When an IrSi(1 0 1) slab (No. 62) (outer planes as cut: Si/Si/Ir2/Ir at depths of 0.0/0.5/0.7/2.4 Å, axes: 5.6 × 3.3 × 6.3 Å) is calculated with optB88-vdW//rev-vdW-DF2 (remark: not checked against measurements), the surface energy is 2.0 J/m². When PO* → O* + P* on Ni-terminated δ-Ni2Si(100) (b < a < c setting) is calculated with harmonic transition-state theory on rev-vdW-DF2 (remark: this method missed its lab check on barriers; the surface itself rearranges), the log10 of the site-normalized backward rate constant in s⁻¹ at unit coverages, 300 °C is 6.8. We ran vdW-DF2 on CH4 adsorbed on bare Cu(111) (coverage 1.14 per nm², intact) (remark: the same calculation in r2SCAN+rVV10 missed its lab check) and found that its adsorption energy E_ads (negative = exothermic) is -0.12 eV. When F_i defect in amorphous In-Ga-Zn oxide, cation ratio In:Ga:Zn = 10:1:1 (charge -1, as a fluoride ion, with F bonded to Zn at 2.10 Å, In at 2.17 Å, In at 2.35 Å) is calculated with DFT-r2SCAN (remark: a learned potential made the glass), the harmonic wavenumber of the highest localised defect vibration (host immobilised) is 406 1/cm and the net charge on that F (Bader partitioning) is -0.81 e. We ran DFT-r2SCAN on an O atom (bonded to 1 In and 2 Ga; 2.71 Å from the defect) at an O vacancy holding one H (charge -1; as H on metal; the missing O was bonded to 3 In and 1 Ga; nearest metals Ga at 2.3 Å, In at 2.3 Å, In at 2.4 Å, In at 2.5 Å and Zn at 3.1 Å) in amorphous phase of In-Ga-Zn-O with 1:2:1 cation stoichiometry (remark: such values missed their lab check; a learned potential made the glass; it may ionize in a larger cell; metals trap two of the electrons, and in HSE06 such forms are almost never as stable as charge +1; includes a lasting rearrangement of the glass) and found that its ¹⁷O quadrupolar coupling constant C_Q is 5.84 MHz and its quadrupolar asymmetry parameter ηQ is 0.13. When the gas-phase dissociative electron attachment e⁻ + AlMe(AsH3) → Al(AsH3)⁻ + CH3 is calculated with PBE0-D3(BJ)//ωB97X-D3(BJ) (remark: not checked against measurements), the thermochemical threshold at 0 K is 2.10 eV. When the reaction Rh(acac)(CO)* → Rh(acac)* + CO* on Si-terminated MnP-type RhSi(011) (axes b < a < c) (acac: acetylacetonate) is calculated with r²SCAN+rVV10//rev-vdW-DF2 (remark: the same calculation in rev-vdW-DF2 missed its lab check), the activation energy (Ea) relative to the adsorbed reactant state is 1.05 eV. When iridium interstitial in hydrogenated silicon nitride glass (SiN:H), 20 at.% hydrogen (charge 0, mean over cells) is calculated with DD-PBE0 on r²SCAN geometries (remark: not checked against measurements; the glass is a bond-switching model; may be too low, as a lower state was found), the diffusion barrier for 10 Å of travel starting at the global-minimum site is 3.58 eV.